Within r2SCAN+rVV10, the reaction O-H* + Ru(EtCp)2 → O-Ru(EtCp)* + EtCpH (Ru(EtCp)2 = bis(ethylcyclopentadienyl)ruthenium) at a full inhibitor layer of butyltrihydroxysilane (bound by Si(nBu)(OH)3 → SiC4H11O3* + H*; 2.8 per nm²) on methylated amorphous SiO2 (a model of SiOCH), with 2.8 Si-CH3 and 1.4 OH per nm² (1.45 nm² cell) (remark: one patch of a glass that a learned potential made; the slab may have a lower form) is found to have a reacting H-C distance at the transition state of 1.49 Å, a reacting Ru-O distance at the transition state of 2.23 Å, a reacting O-H distance at the transition state of 1.21 Å, a reacting Ru-C distance at the transition state (shortest of 5) of 2.44 Å and a reacting Ru-C distance at the transition state (longest of 5) of 3.64 Å.